First-principles data

Task: estimate the QSGW result for Se2Si (space group P-3m1).
Answer: QSGW direct band gap 2.45 eV

Task: estimate the QSGW result for Ga2SnTe (space group I-42d).
Answer: QSGW direct band gap 0.82 eV

Task: estimate the QSGW result for BeCdSn2P4 (space group I-4).
Answer: QSGW direct band gap 1.82 eV

Task: estimate the QSGW result for CdS4Sc2 (space group Fd-3m).
Answer: QSGW direct band gap 2.87 eV
Experiment gives CdS4Sc2 (Fd-3m) a band gap of 2.3 eV (spinel).